[PBEsol] hexagonal ZnAgZr (P-6m2): density of states within about 0.4 eV of the Fermi level = 0.522 states/eV per atom
[BEEF-vdW] Al5InAs6 (P-31m), -1% uniaxial strain along [1-100]: density of states within about 0.4 eV of the Fermi level = 0.338 states/eV per atom, energy relative to the unstrained cell = 0.314 meV/atom, uniaxial stress, positive in tension = -0.645 GPa